DFT results

crystal & space group & case & method & result \\
\hline
Ag2Sb2SeS5 & Cm & - & HSE06 & calculated band gap E$_{g}$ 0.0 eV \\
intermetallic Cr$_{3}$W$_{6}$Mo$_{2}$ & C2/m & - & HSEsol & calculated band gap E$_{g}$ 0.0 eV \\
C5H7F2N5 & Pnma & - & TASK & direction-averaged hole mass m$_{h}$ (harmonic mean) 3.101 mₑ \\
hafnium cobalt iridium silicide (Hf$_{3}$Co$_{2}$Ir$_{2}$Si$_{5}$) & Pmm2 & - & MACE-MPA-0 (machine-learned potential) & compression modulus 168 GPa \\
LiMnPO$_{5}$ & P$\bar{1}$ & - & HSE06 & calculated band gap E$_{g}$ 2.6 eV \\
iridium copper oxide (IrCuO$_{4}$) & Cmmm & - & revTPSS & net magnetization 0.2 Bohr magnetons per atom \\
Ge$_{2}$Bi$_{2}$Se$_{5}$ & - & two-dimensional structure, +0.5% biaxial strain in its plane & LDA & direction-averaged hole mass m$_{h}$ (harmonic mean) 0.717 mₑ; strain-induced change in total energy 0.335 meV atom⁻¹; avg. in-plane σ$_{2D}$ (tension > 0) 0.812 N/m \\
calcium scandium iron selenide (CaSc$_{2}$FeSe$_{6}$) & R$\bar{3}$ & - & r2SCAN & electronic DOS in a window of about ±0.2 eV centered on the Fermi energy 0.548 states/eV per atom; spin polarisation near the Fermi level 35.19 % \\